DFT results

Within PET-MAD-S 1.6 (machine-learned potential), Hf2ZrMoPb2(001) (Immm) (22.7 Å thick film) is found to have a surface energy of 0.75 J/m².

Within PBE, a sheet of BiSb3Se3STe2 is found to have a calculated band gap Eg of 0.84 eV.

Within MACE-MPA-0 (machine-learned potential), wurtzite InN(11-20) (P63mc) (3.6 Å thick film) is found to have a surface energy of 1.01 J/m².

Within PBE, Ti3WCN (Imm2) is found to have an a of 4.144 Å, a b of 4.284 Å and a lattice parameter c of 8.708 Å.

A sheet of SbGaSe2Te (C2/m) (2 layers) was studied in r2SCAN+D3(BJ), where its ionization energy equals 5.17 eV.

Within HSE06, ScInAl2O6 (R3) (remark: doubtful: it includes the strain energy of another functional's geometry) is found to have an E_mix (ref. InAlO3 and ScAlO3, both R32) of -1.399 meV per atom.

Within PBE+D3(BJ), a sheet of Hf2ZrS2Se4 (Cm) (2 layers) is found to have a mean NN distance of 2.596 Å, an out-of-plane distance between the outermost atoms of 9.218 Å and a mean layer spacing of 6.003 Å.

ZrHfTi2O8 (P2) was studied in HSE06, where its calculated band gap Eg equals 4.30 eV.